Relaxed structures from a DFT study of these cases:
- an O vacancy with added F near the interface of Al2SiO5 on GaN(0001)
- an O vacancy near the interface of Al2SiO5 on GaN(0001)

They can include metastable forms and reference structures, such as a clean host or a free molecule. Learned potentials proposed many of the starting structures, and made any amorphous part.

A periodic cell (Al30FGa75H4N75O76Si15, charge -1), relaxed in r2SCAN:
276
Lattice="11.4785 0 0 -0.4415 11.47 0 0.5053 -0.5656 23.5528" pbc="T T T"
N 0.499 1.694 0.045
N 2.716 3.972 0.001
N 8.064 5.583 0.041
N 5.027 6.332 -0.002
N 7.242 8.666 0.047
N 1.003 10.159 0.046
N 3.605 0.901 0.137
N 10.27 7.876 0.086
N 9.399 10.906 0.088
Ga 8.449 0.73 0.519
Ga 5.411 1.44 0.529
Ga 7.604 3.741 0.48
Ga 4.485 4.562 0.514
Ga 3.64 7.564 0.531
Ga 10.712 3.02 0.644
Ga 1.456 5.295 0.582
Ga 9.887 6.029 0.617
Ga 6.72 6.901 0.618
Ga 5.847 9.884 0.565
Ga 2.82 10.556 0.619
Ga 2.282 2.237 0.651
Ga 0.577 8.362 0.669
Ga 8.936 9.126 0.725
Ga -0.312 11.418 0.704
N 8.483 0.702 2.509
N 5.414 1.467 2.505
N 7.596 3.757 2.463
N 4.527 4.509 2.513
N 3.624 7.571 2.537
N 2.3 2.216 2.608
N 10.698 2.994 2.597
N 1.443 5.307 2.565
N 9.829 6.054 2.574
N 6.742 6.833 2.581
N 0.561 8.351 2.605
N 8.952 9.123 2.649
N 5.848 9.892 2.554
N 2.761 10.621 2.588
N -0.335 11.399 2.634
Ga 5.842 3.25 3.147
Ga 4.959 6.299 3.143
Ga 6.726 0.196 3.179
Ga 3.645 0.943 3.181
Ga 0.543 1.721 3.239
Ga 8.915 2.487 3.155
Ga 2.764 4.013 3.171
Ga 11.16 4.782 3.194
Ga 8.05 5.536 3.162
Ga 1.889 7.071 3.217
Ga 10.273 7.834 3.229
Ga 7.162 8.616 3.209
Ga 4.088 9.348 3.183
Ga 1.005 10.132 3.242
Ga 9.365 10.919 3.228
N 6.725 0.194 5.146
N 8.924 2.482 5.123
N 5.842 3.248 5.114
N 2.752 4.004 5.144
N 8.051 5.531 5.129
N 4.953 6.301 5.117
N 3.636 0.945 5.153
N 0.541 1.709 5.196
N 11.148 4.773 5.152
N 1.872 7.075 5.174
N 10.269 7.841 5.182
N 7.162 8.606 5.168
N 4.076 9.361 5.154
N 0.988 10.135 5.195
N 9.37 10.905 5.179
Ga 11.576 -0.074 5.83
Ga 8.488 0.708 5.789
Ga 5.396 1.471 5.767
Ga 2.316 2.224 5.795
Ga 10.688 2.992 5.774
Ga 7.602 3.75 5.762
Ga 4.516 4.524 5.758
Ga 1.437 5.283 5.778
Ga 9.819 6.046 5.766
Ga 6.714 6.808 5.754
Ga 3.648 7.576 5.783
Ga 0.559 8.352 5.819
Ga 8.93 9.114 5.794
Ga 5.832 9.878 5.789
Ga 2.76 10.633 5.811
N 8.497 0.701 7.746
N 5.385 1.475 7.721
N 10.69 2.986 7.734
N 7.602 3.742 7.72
N 4.504 4.521 7.718
N 1.431 5.284 7.732
N 9.826 6.047 7.716
N 6.706 6.802 7.711
N 3.645 7.573 7.735
N 5.824 9.88 7.749
N 11.561 -0.086 7.8
N 2.303 2.213 7.772
N 0.567 8.367 7.779
N 8.93 9.104 7.752
N 2.747 10.628 7.783
Ga 6.717 0.209 8.34
Ga 11.148 4.768 8.347
Ga 8.049 5.54 8.311
Ga 3.644 0.937 8.398
Ga 0.52 1.709 8.383
Ga 8.933 2.484 8.381
Ga 5.824 3.259 8.357
Ga 2.748 4.014 8.374
Ga 4.945 6.293 8.386
Ga 1.889 7.064 8.377
Ga 10.273 7.831 8.358
Ga 7.152 8.585 8.351
Ga 4.064 9.338 8.42
Ga 9.341 10.878 8.428
Ga 0.989 10.149 8.462
N 8.065 5.547 10.243
N 6.711 0.234 10.268
N 5.814 3.274 10.306
N 2.729 4.011 10.343
N 11.156 4.759 10.302
N 4.935 6.273 10.344
N 1.893 7.057 10.312
N 10.304 7.817 10.299
N 7.135 8.57 10.29
N 3.644 0.933 10.369
N 0.495 1.698 10.353
N 8.94 2.497 10.351
N 4.055 9.31 10.382
N 9.291 10.862 10.414
N 0.974 10.181 10.48
Ga 5.413 1.476 10.938
Ga 2.282 2.211 10.864
Ga 7.588 3.796 10.884
Ga 1.42 5.304 10.945
Ga 9.823 6.044 10.856
Ga 6.711 6.784 10.891
Ga 0.581 8.329 10.931
Ga 5.838 9.886 10.878
Ga 11.475 -0.062 11.036
Ga 8.426 0.726 10.991
Ga 10.695 3.012 10.978
Ga 4.493 4.521 11.012
Ga 8.898 9.017 11.003
Ga 3.633 7.528 11.104
Ga 2.807 10.615 11.104
H 8.98 8.61 12.471
O 5.992 10.325 12.593
O 2.235 2.052 12.732
O 7.552 3.83 12.737
O 9.776 5.666 12.702
O 6.83 6.418 12.68
O 0.993 8.203 12.732
O 5.475 1.811 12.805
O 1.152 5.461 12.842
O 11.063 0.369 12.883
O 8.32 1.101 12.872
O 11.103 3.154 12.89
O 4.152 4.19 12.852
O 3.564 7.084 12.884
O 3.288 10.594 12.879
Al 0.605 1.756 13.503
Al 3.87 2.212 13.54
Al 7.102 2.281 13.516
Al 11.119 4.83 13.5
Al 8.178 5.44 13.518
Al 2.142 6.645 13.764
Al 9.496 0.173 13.881
O 8.135 10.081 13.985
Si 6.45 10.078 14.079
Si 0.562 8.822 14.166
Al 6.341 7.053 14.291
Si 4.276 4.755 14.401
O 10.494 8.896 14.402
O 1.344 10.202 14.448
Si 2.863 10.834 14.4
O 8.121 7.045 14.618
O 5.929 8.66 14.63
O 3.482 0.944 14.726
O 5.535 5.61 14.832
Al 8.85 8.636 14.837
O 8.73 4.5 14.899
O 4.152 3.216 15.009
O 2.896 5.435 15.033
O 1.148 7.522 15.046
O 6.48 -0.267 15.13
O 0.787 1.623 15.158
O 7.055 2.524 15.201
O 11.15 5.251 15.277
O 9.671 0.753 15.457
O 3.558 10.265 15.813
Si 9.728 4.739 16.073
Al 0.106 6.733 16.417
O 8.679 9.255 16.401
Al 3.783 2.222 16.523
Al 5.218 10.976 16.649
Al 1.093 0.931 16.651
Si 6.679 2.416 16.725
Al 2.587 4.865 16.84
O 5.367 1.402 16.86
O 9.997 3.348 16.904
O 0.763 10.646 16.914
Al 9.475 1.249 17.043
O 1.474 3.489 16.956
O 9.669 6.062 17.04
O 2.742 0.997 17.295
O 11.146 8.167 17.286
O 3.932 3.84 17.401
O 1.48 6.166 17.38
Al 2.654 10.624 17.379
O 7.816 1.587 17.609
O 6.449 3.699 17.633
O 3.945 6.658 17.738
O 6.729 6.77 17.748
O 6.52 10.016 17.677
Al 11.533 3.234 17.831
Si 8.137 9.651 17.815
O 11.244 1.37 17.933
Si 0.395 9.405 17.921
O 2.017 9.012 18.117
O 9.362 -0.33 18.249
O 4.205 10.705 18.178
Al 8.411 6.698 18.299
Al 2.443 7.287 18.43
Si 5.354 6.887 18.564
Al 5.131 3.939 18.806
O 8.463 8.421 18.818
Al 5.447 10.057 19.242
O 11.235 10.091 19.201
Al 10.76 0.048 19.29
O 11.201 4.146 19.253
O 8.737 5.339 19.446
O 5.049 8.294 19.37
Al 7.528 1.632 19.495
O 9.052 2.587 19.638
O 5.394 5.563 19.593
O 6.911 0.002 19.724
F 3.651 3.376 19.72
Si 9.675 4.116 19.82
O 2.005 6.987 20.036
O 6.291 2.785 20.087
O 10.787 0.874 20.878
O 5.444 10.072 21.16
O 1.747 -0.361 21.275
O 1.402 2.635 21.27
O 9.364 7.378 21.325
O 2.947 9.113 21.34
O 8.056 9.918 21.29
Si 7.299 -0.461 21.421
O 7.97 1.146 21.351
O 10.088 3.781 21.412
O 2.245 4.796 21.398
O 6.373 7.396 21.385
Al 9.512 1.998 21.538
Al 3.165 3.26 21.519
Al 5.453 5.877 21.52
O 11.685 6.044 21.485
Si 2.35 6.412 21.501
O 3.969 6.797 21.521
Al 4.627 8.52 21.537
O 0.25 8.663 21.483
O 4.327 1.804 21.553
Si 5.654 2.701 21.625
Al 0.464 4.244 21.611
O 4.964 4.178 21.645
Al 0.923 1.045 21.732
Al 7.887 8.209 21.685
Si 1.536 9.623 21.817
Si 10.847 7.359 21.878
H 8.644 5.085 22.578
H 9.889 10.268 22.621
H 4.088 0.421 22.666
N 7.202 -0.375 23.344
N 6.337 2.648 23.288
N 2.298 6.563 23.397
N 9.494 1.934 23.453
N 11.697 4.195 23.549
N 4.631 8.754 23.517

A periodic cell (Al30FGa75H4N75O76Si15, net moment 1 μB), relaxed in HSE06:
276
Lattice="11.4785 0 0 -0.4415 11.47 0 0.5053 -0.5656 23.5528" pbc="T T T"
N 3.553 0.919 0.044
N 7.202 8.592 0.043
N 0.425 1.646 0.104
N 2.662 3.961 0.101
N 8.035 5.552 0.101
N 10.255 7.851 0.092
N 0.967 10.13 0.069
N 9.347 10.864 0.09
Ga 8.426 0.72 0.496
Ga 5.354 1.485 0.495
Ga 7.536 3.728 0.549
Ga 3.603 7.521 0.548
Ga 10.654 3.011 0.649
Ga 4.472 4.505 0.584
Ga 1.383 5.295 0.633
Ga 9.837 6.01 0.635
Ga 6.658 6.82 0.633
Ga 5.823 9.826 0.562
Ga 2.789 10.553 0.608
Ga 2.205 2.189 0.698
Ga 0.564 8.324 0.675
Ga 8.897 9.077 0.73
Ga -0.366 11.367 0.742
N 8.451 0.687 2.484
N 5.379 1.442 2.481
N 7.577 3.739 2.521
N 3.598 7.559 2.544
N 5.829 9.879 2.531
N 2.273 2.191 2.625
N 10.668 2.983 2.601
N 4.491 4.496 2.558
N 1.408 5.295 2.591
N 9.803 6.043 2.59
N 6.7 6.809 2.591
N 0.544 8.332 2.607
N 8.923 9.099 2.647
N 2.741 10.616 2.568
N -0.367 11.372 2.657
Ga 6.698 0.185 3.169
Ga 3.628 0.925 3.198
Ga 0.507 1.701 3.25
Ga 8.891 2.467 3.173
Ga 5.815 3.227 3.162
Ga 2.732 3.997 3.194
Ga 11.124 4.769 3.217
Ga 8.024 5.525 3.185
Ga 4.927 6.285 3.176
Ga 1.867 7.06 3.24
Ga 10.255 7.82 3.239
Ga 7.136 8.592 3.209
Ga 4.065 9.338 3.179
Ga 0.988 10.114 3.246
Ga 9.328 10.896 3.232
N 6.716 0.184 5.133
N 8.918 2.466 5.133
N 5.829 3.234 5.124
N 8.042 5.528 5.145
N 4.941 6.294 5.137
N 4.068 9.354 5.146
N 3.628 0.935 5.159
N 0.531 1.699 5.199
N 2.738 3.994 5.157
N 11.137 4.764 5.166
N 1.864 7.067 5.186
N 10.263 7.835 5.186
N 7.152 8.597 5.163
N 0.985 10.125 5.194
N 9.357 10.894 5.178
Ga 11.569 -0.085 5.828
Ga 8.478 0.695 5.793
Ga 5.39 1.459 5.773
Ga 2.306 2.213 5.803
Ga 10.681 2.982 5.785
Ga 7.595 3.741 5.761
Ga 4.506 4.513 5.767
Ga 1.427 5.276 5.791
Ga 9.813 6.042 5.776
Ga 6.705 6.803 5.765
Ga 3.64 7.572 5.795
Ga 0.552 8.346 5.829
Ga 8.92 9.104 5.797
Ga 5.826 9.87 5.788
Ga 2.754 10.623 5.817
N 8.504 0.697 7.745
N 5.394 1.47 7.723
N 10.702 2.985 7.738
N 7.613 3.741 7.717
N 4.511 4.52 7.724
N 1.44 5.285 7.74
N 9.839 6.049 7.722
N 6.716 6.804 7.716
N 3.652 7.574 7.744
N 5.833 9.875 7.744
N 11.574 -0.087 7.796
N 2.31 2.212 7.774
N 0.575 8.367 7.784
N 8.938 9.102 7.752
N 2.756 10.625 7.785
Ga 6.726 0.201 8.339
Ga 5.837 3.258 8.348
Ga 8.062 5.541 8.305
Ga 3.651 0.935 8.393
Ga 0.53 1.706 8.386
Ga 8.944 2.483 8.373
Ga 2.757 4.013 8.375
Ga 11.158 4.768 8.351
Ga 4.958 6.293 8.388
Ga 1.896 7.067 8.383
Ga 10.282 7.833 8.364
Ga 7.164 8.586 8.357
Ga 4.078 9.339 8.424
Ga 9.358 10.876 8.42
Ga 0.999 10.148 8.466
N 8.098 5.555 10.232
N 6.733 0.232 10.265
N 8.968 2.502 10.339
N 5.844 3.281 10.295
N 2.751 4.017 10.344
N 11.184 4.765 10.303
N 4.968 6.278 10.348
N 1.912 7.067 10.319
N 10.329 7.825 10.306
N 7.164 8.574 10.296
N 3.664 0.939 10.362
N 0.522 1.706 10.355
N 4.086 9.318 10.383
N 9.331 10.87 10.401
N 1 10.187 10.487
Ga 5.434 1.483 10.909
Ga 2.307 2.217 10.867
Ga 7.623 3.809 10.86
Ga 1.446 5.313 10.948
Ga 9.853 6.05 10.851
Ga 6.749 6.785 10.892
Ga 0.604 8.339 10.944
Ga 5.867 9.889 10.89
Ga 11.506 -0.049 11.041
Ga 8.462 0.722 10.955
Ga 10.722 3.02 10.976
Ga 4.518 4.523 10.989
Ga 8.928 9.031 11
Ga 3.661 7.534 11.09
Ga 2.836 10.623 11.097
H 9.047 8.696 12.491
O 6.085 10.306 12.606
O 2.284 2.077 12.738
O 7.626 3.843 12.717
O 9.841 5.688 12.698
O 6.931 6.427 12.678
O 8.382 1.085 12.826
O 5.516 1.84 12.772
O 4.191 4.192 12.85
O 1.008 8.228 12.762
O 11.125 0.394 12.901
O 11.159 3.178 12.883
O 1.203 5.488 12.851
O 3.595 7.104 12.87
O 3.349 10.611 12.869
Al 7.166 2.27 13.411
Al 0.656 1.792 13.512
Al 3.927 2.275 13.528
Al 11.172 4.849 13.505
Al 8.268 5.428 13.529
Al 2.168 6.708 13.75
Al 9.548 0.207 13.886
O 8.209 10.107 14.045
Si 6.524 10.072 14.096
Si 0.61 8.877 14.193
Al 6.439 7.055 14.277
Si 4.332 4.801 14.372
O 1.395 10.271 14.424
Si 2.929 10.877 14.38
O 10.553 8.928 14.498
O 8.206 7.031 14.636
O 6.021 8.649 14.639
O 3.578 0.986 14.701
O 5.607 5.622 14.798
O 8.924 4.466 14.88
Al 8.898 8.645 14.893
O 4.197 3.278 15.037
O 2.995 5.522 15.037
O 7.208 2.419 15.086
O 1.221 7.594 15.076
O 6.528 -0.293 15.151
O 0.864 1.748 15.183
O 11.293 5.289 15.287
O 9.78 0.838 15.44
O 3.601 10.292 15.803
Si 9.892 4.771 16.074
Al 0.166 6.803 16.437
Al 3.821 2.208 16.486
O 8.644 9.206 16.468
Al 1.054 0.848 16.591
Si 6.753 2.419 16.576
Al 5.249 11.005 16.649
O 5.433 1.438 16.811
O 1.61 3.688 16.848
Al 9.604 1.632 16.909
O 10.236 3.415 16.949
Al 2.862 5.146 16.873
O 0.785 10.598 16.873
O 9.741 6.112 16.99
O 2.737 0.981 17.172
O 6.508 3.852 17.209
Al 2.677 10.652 17.345
O 1.529 6.234 17.396
O 11.187 8.181 17.393
O 7.898 1.671 17.531
O 3.893 3.774 17.564
O 3.915 6.569 17.624
O 6.704 6.733 17.7
O 6.523 10.069 17.761
O 11.222 1.345 17.869
Si 8.151 9.653 17.891
Si 0.43 9.443 17.974
Al 0.364 3.179 18.105
Al 8.411 6.703 18.215
O 2.065 9.069 18.158
O 4.222 10.784 18.181
O 9.303 -0.41 18.403
Si 5.326 6.838 18.492
Al 2.477 7.351 18.451
Al 5.422 3.981 18.562
O 8.402 8.367 18.855
F 1.699 2.593 18.97
O 4.918 8.245 19.21
Al 5.412 10.006 19.206
O 11.31 10.218 19.216
Al 10.71 0.101 19.267
O 11.226 4.244 19.339
O 8.716 5.319 19.299
Al 7.531 1.708 19.401
O 9.131 2.586 19.527
O 5.294 5.51 19.494
O 6.138 2.757 19.613
Si 9.66 4.147 19.764
O 7.037 0.061 19.973
O 2.06 6.966 20.031
O 10.646 0.899 20.91
O 5.326 9.96 21.059
O 7.609 1.956 21.346
O 2.282 4.721 21.302
O 9.377 7.275 21.333
O 6.314 7.453 21.336
O 7.997 9.816 21.348
O 1.724 -0.358 21.357
O 4.55 2.619 21.416
O 10.009 3.863 21.387
O 2.888 9.034 21.389
Al 9.389 2.147 21.542
O 1.313 2.596 21.479
Si 6.182 2.909 21.508
O 6.631 4.452 21.479
Al 5.609 5.846 21.52
O 0.323 6.072 21.517
Si 2.347 6.348 21.491
O 4.001 6.662 21.508
O 0.191 8.675 21.484
Si 6.716 10.767 21.468
Al 0.4 4.245 21.572
Al 4.559 8.409 21.574
Al 7.895 8.099 21.687
Al 0.775 0.987 21.794
Al 2.983 3.203 21.804
Si 1.489 9.601 21.849
Si 10.857 7.334 21.895
H 3.998 0.356 22.579
H 8.524 4.998 22.636
H 9.864 10.217 22.627
N 7.141 -0.359 23.244
N 9.429 1.926 23.439
N 6.277 2.681 23.419
N 2.289 6.519 23.387
N 11.646 4.189 23.538
N 5.441 5.706 23.539
N 4.599 8.729 23.515

A periodic cell (Al30FGa75H4N75O76Si15, charge -1), relaxed in HSE06:
276
Lattice="11.4785 0 0 -0.4415 11.47 0 0.5053 -0.5656 23.5528" pbc="T T T"
N 0.485 1.687 0.035
N 1.008 10.152 0.041
N 3.598 0.914 0.105
N 8.074 5.568 0.098
N 10.283 7.859 0.07
N 7.242 8.662 0.093
N 9.393 10.894 0.109
Ga 8.437 0.716 0.544
Ga 3.671 7.554 0.527
Ga 5.385 1.476 0.593
Ga 2.277 2.242 0.635
Ga 10.684 3.003 0.629
Ga 7.583 3.74 0.57
Ga 4.525 4.52 0.562
Ga 1.457 5.296 0.556
Ga 9.884 6.022 0.611
Ga 6.712 6.868 0.625
Ga 0.585 8.353 0.643
Ga 5.845 9.882 0.591
Ga 2.828 10.555 0.597
Ga 8.955 9.102 0.736
Ga -0.31 11.407 0.702
N 8.476 0.693 2.526
N 7.609 3.749 2.539
N 1.442 5.302 2.548
N 3.628 7.57 2.534
N 5.401 1.452 2.558
N 2.298 2.214 2.591
N 10.692 2.982 2.587
N 4.52 4.508 2.552
N 9.833 6.05 2.578
N 6.736 6.823 2.592
N 0.567 8.341 2.586
N 5.847 9.889 2.569
N 2.762 10.62 2.571
N -0.333 11.391 2.63
N 8.959 9.111 2.658
Ga 6.721 0.188 3.202
Ga 3.632 0.936 3.194
Ga 0.542 1.715 3.228
Ga 8.92 2.475 3.181
Ga 5.838 3.244 3.173
Ga 2.757 4.01 3.174
Ga 11.16 4.774 3.182
Ga 8.056 5.537 3.181
Ga 4.955 6.296 3.159
Ga 1.892 7.063 3.206
Ga 10.284 7.823 3.228
Ga 7.163 8.605 3.208
Ga 4.083 9.345 3.183
Ga 1.009 10.121 3.228
Ga 9.367 10.908 3.229
N 8.929 2.469 5.142
N 5.839 3.241 5.137
N 2.748 3.995 5.146
N 11.151 4.763 5.144
N 8.054 5.53 5.145
N 4.952 6.296 5.129
N 6.726 0.185 5.163
N 3.628 0.936 5.162
N 0.544 1.701 5.186
N 1.873 7.066 5.166
N 10.275 7.832 5.181
N 7.163 8.599 5.168
N 4.073 9.355 5.153
N 0.991 10.125 5.184
N 9.373 10.896 5.18
Ga 11.581 -0.083 5.82
Ga 8.491 0.695 5.794
Ga 5.391 1.462 5.771
Ga 2.313 2.218 5.798
Ga 10.695 2.984 5.772
Ga 7.604 3.743 5.763
Ga 4.512 4.518 5.762
Ga 1.436 5.276 5.775
Ga 9.826 6.038 5.763
Ga 6.713 6.803 5.758
Ga 3.645 7.57 5.784
Ga 0.563 8.344 5.813
Ga 8.932 9.102 5.788
Ga 5.831 9.866 5.79
Ga 2.757 10.623 5.812
N 8.499 0.689 7.746
N 5.382 1.465 7.724
N 10.697 2.977 7.729
N 7.604 3.734 7.721
N 4.501 4.513 7.721
N 1.434 5.276 7.73
N 9.832 6.037 7.713
N 6.705 6.795 7.714
N 3.643 7.565 7.736
N 8.932 9.092 7.747
N 5.822 9.867 7.749
N 11.567 -0.094 7.792
N 2.304 2.206 7.772
N 0.57 8.358 7.772
N 2.747 10.618 7.782
Ga 6.715 0.197 8.33
Ga 11.152 4.758 8.343
Ga 8.052 5.534 8.3
Ga 7.154 8.576 8.347
Ga 3.641 0.926 8.396
Ga 0.523 1.699 8.379
Ga 8.938 2.476 8.367
Ga 5.823 3.251 8.35
Ga 2.749 4.006 8.376
Ga 4.944 6.283 8.386
Ga 1.888 7.056 8.375
Ga 10.278 7.822 8.35
Ga 4.062 9.327 8.421
Ga 9.348 10.866 8.414
Ga 0.991 10.138 8.458
N 8.071 5.543 10.229
N 6.709 0.223 10.255
N 0.501 1.69 10.347
N 8.949 2.489 10.332
N 5.815 3.266 10.299
N 2.73 4 10.346
N 11.16 4.747 10.296
N 4.935 6.259 10.345
N 1.891 7.046 10.31
N 10.311 7.806 10.291
N 7.136 8.56 10.287
N 3.642 0.919 10.366
N 4.054 9.297 10.384
N 9.299 10.851 10.397
N 0.977 10.17 10.475
Ga 9.829 6.033 10.842
Ga 5.409 1.467 10.921
Ga 2.285 2.199 10.87
Ga 7.596 3.789 10.854
Ga 1.421 5.294 10.943
Ga 6.714 6.771 10.88
Ga 0.585 8.32 10.933
Ga 5.839 9.878 10.869
Ga 11.48 -0.07 11.021
Ga 8.431 0.716 10.95
Ga 10.701 3 10.972
Ga 4.493 4.506 11.017
Ga 8.904 9.007 10.983
Ga 3.63 7.511 11.102
Ga 2.809 10.603 11.108
H 8.994 8.596 12.458
O 5.972 10.322 12.583
O 2.239 2.042 12.737
O 7.573 3.821 12.703
O 9.784 5.652 12.685
O 6.832 6.393 12.666
O 0.997 8.2 12.738
O 8.321 1.086 12.823
O 5.466 1.809 12.784
O 1.146 5.45 12.838
O 11.069 0.364 12.863
O 11.112 3.141 12.886
O 4.146 4.166 12.867
O 3.548 7.051 12.879
O 3.26 10.579 12.892
Al 7.107 2.268 13.448
Al 0.608 1.741 13.505
Al 11.117 4.817 13.497
Al 8.188 5.428 13.494
Al 3.873 2.211 13.552
Al 9.493 0.166 13.835
Al 2.131 6.626 13.766
O 8.136 10.074 13.946
Si 6.452 10.065 14.057
Si 0.566 8.807 14.173
Al 6.35 7.035 14.273
Si 4.264 4.75 14.408
O 10.499 8.891 14.394
Si 2.862 10.826 14.416
O 1.357 10.172 14.49
O 8.128 7.032 14.586
O 5.943 8.643 14.595
O 3.491 0.936 14.729
O 5.517 5.614 14.819
Al 8.848 8.624 14.792
O 8.749 4.507 14.882
O 4.148 3.217 15.038
O 1.141 7.501 15.048
O 6.49 -0.292 15.118
O 7.067 2.507 15.118
O 2.884 5.413 15.052
O 0.8 1.583 15.156
O 11.166 5.242 15.272
O 9.671 0.765 15.397
O 3.57 10.276 15.838
Si 9.74 4.755 16.057
Al 0.115 6.734 16.435
O 8.65 9.231 16.356
Al 3.813 2.222 16.554
Si 6.682 2.463 16.633
Al 5.224 10.991 16.632
Al 1.129 0.952 16.669
O 5.4 1.415 16.825
O 9.987 3.365 16.892
Al 2.56 4.817 16.855
Al 9.482 1.236 16.982
O 1.443 3.454 16.962
O 9.702 6.088 17.015
O 0.814 10.663 16.963
O 2.774 1.006 17.321
O 11.191 8.183 17.304
O 1.494 6.15 17.404
Al 2.683 10.63 17.414
O 7.824 1.629 17.523
O 3.885 3.796 17.495
O 6.432 3.791 17.45
O 6.753 6.841 17.74
O 6.534 10.056 17.671
Al 11.497 3.22 17.83
O 3.969 6.719 17.78
Si 8.146 9.659 17.769
O 11.228 1.367 17.916
Si 0.419 9.422 17.958
O 9.37 -0.32 18.164
O 2.031 9.016 18.19
O 4.247 10.743 18.199
Al 8.433 6.731 18.287
Al 2.449 7.269 18.476
Si 5.388 6.921 18.578
Al 5.218 3.949 18.785
O 8.493 8.462 18.793
Al 5.509 10.091 19.241
O 11.211 10.121 19.206
Al 10.713 0.063 19.269
Al 7.438 1.669 19.322
O 11.164 4.058 19.284
O 8.769 5.353 19.4
O 5.107 8.332 19.411
O 5.482 5.591 19.568
O 8.958 2.568 19.674
O 7.099 -0.008 19.775
O 6.092 2.658 19.768
Si 9.634 4.105 19.838
F 3.765 3.734 19.957
O 2.05 6.906 20.091
O 10.672 0.871 20.884
O 5.375 10.155 21.146
O 1.727 -0.395 21.289
O 1.409 2.585 21.255
O 9.355 7.527 21.322
O 10.027 3.745 21.424
O 11.46 5.95 21.395
O 6.411 7.495 21.41
O 2.964 9.026 21.367
O 8.025 10.043 21.399
Si 7.196 -0.415 21.495
O 7.534 1.509 21.475
Al 9.37 2.039 21.545
O 6.549 4.279 21.549
O 2.199 4.783 21.503
Al 5.737 5.84 21.493
Si 2.519 6.377 21.529
O 4.124 6.674 21.497
Al 4.688 8.483 21.505
O 0.301 8.594 21.467
Si 6.122 2.711 21.602
Al 3.126 3.21 21.566
Al 0.414 4.243 21.613
Al 0.853 1.007 21.725
O 4.586 2.16 21.661
Si 10.831 7.33 21.85
Al 7.904 8.312 21.754
Si 1.552 9.579 21.816
H 4.129 0.425 22.641
H 8.569 4.995 22.634
H 9.874 10.265 22.644
N 7.164 -0.348 23.372
N 9.449 1.911 23.448
N 2.333 6.573 23.371
N 6.341 2.651 23.497
N 3.246 3.427 23.542
N 11.689 4.179 23.55
N 5.509 5.727 23.541
N 4.647 8.75 23.504
